We ran MS0 on a Mg<sub>2</sub>LaAs<sub>2</sub>(11-20) slab [P-3m1, No. 164] (10.9 Å thick film) and found that its calculated band gap is 0.00 eV. We ran HISS on a Sc<sub>3</sub>Zr<sub>2</sub>N<sub>4</sub>(10-11) slab [R-3m, No. 166] (11.0 Å thick film) and found that its calculated band gap is 0.00 eV.